DFT results

1. methylated amorphous SiO₂ as a model for SiOCH, with 2.8 Si–CH₃ nm⁻² and 1.4 OH nm⁻², AsH3 adsorbed, 1.45 nm² supercell: r2SCAN+rVV10 (remark: one patch of a glass that a learned potential made; the slab may have a lower form) closest As···H contact, As of the molecule to H of the surface 2.57 Å, Q_Bader(adsorbate) 0.04 e